Calculated properties

hybrid DFT (HSE06) gives the (100) surface of Sr2GaSbP (P21/m) (20.9 Å film) a calculated band gap of 0.00 eV.
PBEsol+D3(BJ) predicts that a neutral Ca self-interstitial (Ca_i) in Ca2H3Br (P-3m1) (calculated in a cell of 54 atoms) has a net μ_spin per cell of 2 μ_B and a maximum local spin moment of 0.295 μ_B.
r2SCAN+SOC gives Pt replacing Ir (Pt_Ir) (next to 12 Ir) in RuIr3 (P-6m2) (on 1 of 27 sublattice sites) a substitutional energy of 0.21 eV.
DFT (r2SCAN) gives a neutral Al-on-B antisite in Ga2AlBAs4 (Cm) (48-atom cell, from the pure elements) a defect formation energy of -1.92 eV.
DFT (r2SCAN) gives Pd replacing Ga (Pd_Ga) in wurtzite GaP (on 1 of 18 sublattice sites) (remark: doubtful: the moment doesn't fit the electron count, so bands are partly filled on this k-mesh) a net μ_spin per cell of 1.148 μ_B and a maximum local spin moment of 0.285 μ_B.
DFT (r2SCAN) gives Sc replacing Ta (Sc_Ta) (14-fold site) in Zr2Ta3Ge4 (P2_1/c) (on 1 of 12 sublattice sites) a DOS within ~0.4 eV of EF of 0.295 states/eV per atom.
DFT (r2SCAN) predicts that Cu5In (1 0 0) (Cmmm) (3.8-Å-thick slab) has a nearest-neighbor distance averaged over all atoms of 2.481 Å, a geometric slab thickness excluding atomic radii of 2.828 Å and a minimum nearest-neighbour distance of 2.373 Å.
DFT (r2SCAN) predicts that a neutral Hg antisite on the Cd site (Hg_Cd) (next to 2 S and 2 Te) in ordered Cd0.5Hg0.5S0.25Te0.75 (Pmm2) (supercell size: 32 atoms, reference: pure elements) has a defect formation energy of 0.94 eV.
TM gives AgAl3 (1 0 0) (P4/nmm) (8.6-Å-thick slab) an electron work function of 4.09 eV.
DFT (r2SCAN) gives Ti3Ir3SiGe2 (P-62m) a DOS within ~0.4 eV of EF of 0.633 states/eV per atom.
DFT (r2SCAN) gives Cs replacing Ba (Cs_Ba) in Ba2Se3 (Cmc2_1) (on 1 of 12 sublattice sites) a substitutional energy of 2.83 eV.
r2SCAN+D3(BJ)-ATM gives an isolated sheet of BiIn2Sb3Te9 (Cm) (2-layer) a calculated direct band gap of 0.270 eV.
PET-MAD-S 1.6 (machine-learned potential) predicts that the neutral Te vacancy (V_Te) (next to 1 Mo and 2 Ta) in TaMo3Se6Te2 (Cm) (supercell size: 24 atoms, reference: pure elements) (remark: doubtful: it includes the strain energy of another functional's geometry) has a defect formation energy of 2.39 eV.
r2SCAN+D3(BJ) predicts that ordered Cd0.75Hg0.25O (Pmmm) has a reflectivity at 589 nm of 23.39 %, an index of refraction n for 589 nm light of 2.760, an extinction coefficient at 589 nm of 0.524, an index of refraction n for 193 nm light of 1.846 and an extinction coefficient at 193 nm of 0.949.
DFT-PBEsol gives the neutral Fe vacancy (V_Fe) (site 2 of 2) in Fe6AlGe (P-6m2) (calculated in a cell of 24 atoms) a DOS within ~0.4 eV of EF of 0.877 states/eV per atom, a spin polarisation of the electronic states near the Fermi level of -21.17 %, a net μ_spin per cell of 35.06 μ_B and a maximum local spin moment of 2.184 μ_B.
DFT-PBEsol predicts that the neutral vanadium vacancy (Vac_V) in Hf2V3Rh (R-3m) (calculated in a cell of 24 atoms) has a DOS within ~0.4 eV of EF of 1.067 states/eV per atom.
WC predicts that a neutral Pt antisite on the Ga site (Pt_Ga) (8-fold site) in Sr2MgPt4Ga3 (P-4m2) (supercell size: 40 atoms, reference: pure elements) (remark: doubtful: it includes the strain energy of another functional's geometry) has a defect formation energy of 0.44 eV.
hybrid DFT (HSE06) gives Ba2MoS4 (I4/mmm) (remark: doubtful: a missing or small moment may come from starting with too little spin, or none) a calculated band gap of 0.00 eV.
r2SCAN+SOC gives neutral interstitial H (H_i) in Ba2SrAg (R3m) (calculated in a cell of 28 atoms) a DOS within ~0.4 eV of EF of 1.101 states/eV per atom.
WC predicts that NbMoPt4 (Pmmm) has a DOS within ~0.2 eV of EF of 0.601 states/eV per atom.
PET-OMAD-S (machine-learned potential) predicts that PtPd2Al (1 0 1) (I4/mcm) (8.9-Å-thick slab) has a surface energy of 1.59 J/m^2.
r2SCAN+SOC gives Hf3S4Te2 (C2/m) (remark: doubtful: it includes the strain energy of another functional's geometry) a formation energy of -1.52 eV/atom.
DFT (LDA) predicts that Fe replacing Pt (Fe_Pt) in Cr3Si-type V3Pt (on 1 of 8 sublattice sites) (remark: doubtful: it includes the strain energy of another functional's geometry) has a substitutional energy of 0.71 eV.
DFT-PBEsol gives Ca4Ir2PdPtN4 (Fmmm) a DOS within ~0.4 eV of EF of 0.368 states/eV per atom and an excess enthalpy over a mechanical mixture of Pmmm Ca2IrPtN2 and Pmmm Ca2IrPdN2 of -1.266 meV per atom.
rev-vdW-DF2 predicts that Cd replacing In (Cd_In) (site 1 of 2) in InSnSb (R3m) (on 1 of 8 sublattice sites) (remark: doubtful: it includes the strain energy of another functional's geometry) has a substitutional energy of 0.04 eV.
PET-MAD-S 1.6 (machine-learned potential) predicts that Ga3InAs3Sb (Cm) has a volume per atom of 25.7 A^3/atom.
r2SCAN+rVV10 gives a neutral As antisite on the In site (As_In) (site 2 of 4) in ordered In0.5Ga0.5P0.25As0.75 (Pm) (supercell size: 32 atoms, reference: pure elements) a defect formation energy of 2.03 eV.
r2SCAN+D3(BJ) predicts that Cd substituting for Ga (site 1 of 2) in Cu11Ga3 (Pm) (1 in 6) has a DOS within ~0.4 eV of EF of 0.279 states/eV per atom.
DFT (r2SCAN) predicts that KNa2P (Pmmn) (remark: doubtful) has a hole effective mass (harmonic mean over directions) of 0.471 m_0.
DFT (r2SCAN) gives HfZrN2O (I4mm) a formation energy of -2.39 eV/atom.
DFT-PBEsol predicts that Y5Bi4S (1 1 0) (I4/m) (13.6-Å-thick slab) has a surface energy of 0.84 J/m^2.
HSE12s predicts that an isolated sheet of NbOBr2 (P-1) (2-layer) has a conduction band minimum below the vacuum level of 4.68 eV.